DFT results

Zn₆S₃Se₂Te in P3m1 by SevenNet-l3i5+D3(BJ) (machine-learned potential) => average volume per atom 22.0 Å3/atom